DFT results

Crystal & Space group & System & Method & Remark & Result & lab value \\
\hline
brownmillerite In$_{2}$O$_{5}$Sr$_{2}$ & - & Ti$_\text{In}$ (6-fold site), substituted fraction x = 1/8 & HSE06 hybrid DFT & doubtful: it includes the strain energy of another functional's geometry & substitution energy -4.06 eV & - \\
Cs$_{2}$O$_{13}$V$_{5}$ & No. 107 & Va$_\text{Cs}^{0}$, calculated in a cell of 40 atoms & DFT-LDA & - & calculated maximum gap around the Fermi energy 1.738 eV; calculated energy of the lowest unoccupied state relative to the highest occupied state 0.000 eV & - \\
Bi$_{2}$In$_{2}$Sb$_{2}$Te$_{9}$ & No. 12 & 2D sheet, number of layers: 1 & HSE12s & - & calculated minimum vertical band gap 0.997 eV & - \\
LaZrGe & I4/mmm & Sn substituting for Ge, 1 in 10 & DFT (PBEsol) & - & density of states within about 0.4 eV of the Fermi energy 1.200 states/eV per atom & - \\
Ge$_{2}$MgO$_{6}$Sn & No. 15 & (001) slab, film 10.7 angstroms in thickness & HISS & - & E$_{vac}$ − E$_{VBM}$ 7.00 eV & - \\
Al$_{3}$Pt$_{2}$ & No. 164 & Ta$_\text{Pt}$, substituted fraction x = 1/18 & OFR2 & doubtful: it includes the strain energy of another functional's geometry & substitution energy 4.78 eV & - \\
F$_{6}$MgV & No. 148 & - & DFT (PBEsol) & - & density of states within about 0.4 eV of the Fermi energy 0.510 states/eV per atom; spin polarization around the Fermi energy 99.78 %; highest spin magnetic moment among all atomic sites 0.834 μB & - \\
FTl & No. 59 & - & DFT (PBEsol) & doubtful: it relaxed to a cell whose proportions differ from the given one's by over 8% & enthalpy of formation -1.68 eV atom⁻¹ & FTl (Pbcm): formation enthalpy = -325 kJ/mol (298 K) \\
HgTe$_{2}$Zn & No. 33 & Va$_\text{Hg}^{0}$, calculated in a cell of 32 atoms & r2SCAN meta-GGA & - & mean radial shift ⟨Δr⟩ of the defect's first neighbours (negative if inward) -0.234 Å; greatest distance moved by any host atom 0.260 Å & - \\
ScCoBN & P4/nmm & (100) surface, 9.9 Å film & DFT-LDA & - & calculated E$_{gap}$ 0.00 eV & - \\
CaCuZnAl & R3m & (11-20) surface, 4.2 Å film & r2SCAN meta-GGA & - & density of states within about 0.2 eV of the Fermi energy 0.657 states/eV per atom & - \\
Br$_{6}$Cs$_{2}$GePb & No. 225 & - & r2SCAN+rVV10+SOC & - & calculated maximum gap around the Fermi energy 0.424 eV; calculated energy of the lowest unoccupied state relative to the highest occupied state 0.424 eV & - \\